DFT results

rhombohedral KLiNb₂Se₆ (space group #146) by PBEsol → minimum optical phonon frequency ω_min at the Γ point (imaginary modes negative) 37.46 cm⁻¹
orthorhombic Se₃Sn₂Zn (space group #71) by HSE06 (remark: doubtful: it includes the strain energy of another functional's geometry) → heat of formation -0.41 eV/atom
CdCuO2 (space group I-42d) by LDA+U → net spin moment 0.25 μB/atom
NiAg8 (space group I4/mmm) by PBEsol → elastic stiffness constant C44 61.46 GPa, ν_H 0.361, polycrystalline longitudinal elastic wave velocity v_l 4.079 km/s, polycrystalline shear wave velocity 1.902 km/s, elastic-constant Debye temperature T_D 253.4 K
orthorhombic SSe₃V₂ (space group #31) by r²SCAN+rVV10 → ρ 5.108 g/cc, nearest-neighbor distance averaged over all atoms 2.402 Å, cell parameter a 3.335 Å, unit cell dimension b 5.919 Å, c 12.21 Å, mean distance between the vanadium site and the 6 closest atoms 2.463 Å
orthorhombic CIP (space group #59) by HSE06+D3 → electron band mass 0.75 m0
monoclinic Ba₂Fe₂N₃Na (space group #15) by MACE-MPA-0 (machine-learned potential) (remark: without LO-TO splitting) → top zone-centre optical mode 538 cm⁻¹
tetragonal CdPbSe₂ (space group #122) by HSE06 → ρ 5.795 g/cc, nearest-neighbor distance averaged over all atoms 2.748 Å, cell parameter a 6.567 Å, c 12.69 Å, mean distance between the lead site and the 4 closest atoms 2.960 Å
SrCuSb2 (space group P4/nmm) by PBEsol → calculated band-gap energy 0.00 eV
rhombohedral AlAs₃Ga₃Sb (space group #160), -2.4% biaxial strain in the (0001) plane by HSE06 → calculated band-gap energy 0.72 eV
La2Rh4Si4ON (space group P4/mmm) by MS1 → density of states within about 0.4 eV of the Fermi energy 0.346 states/eV per atom
trigonal Nb₃Si₂Sn₂Ti (space group #164), P-3m1 order with 20% unlike pairs by HSE06 (remark: doubtful: it includes the strain energy of another functional's geometry) → heat of formation -0.32 eV/atom
cubic Ge₂In₂Te₇ (space group #227) by HSE06 → calculated band-gap energy 0.00 eV
trigonal Mg₂S₄Ti (space group #164) by PBEsol → elastic stiffness constant C13 40.64 GPa, elastic stiffness constant C33 116.1 GPa, elastic stiffness constant C44 16.47 GPa, ν_H 0.343, polycrystalline longitudinal elastic wave velocity v_l 5.590 km/s, polycrystalline shear wave velocity 2.735 km/s
trigonal C₄MoSiW₂ (space group #156), P3m1 order with 10% unlike pairs by LAK → calculated band-gap energy 0.00 eV
orthorhombic CoGe₃Pd₃Zr₂ (space group #38) by r2SCAN → density of states within about 0.2 eV of the Fermi energy 0.606 states/eV per atom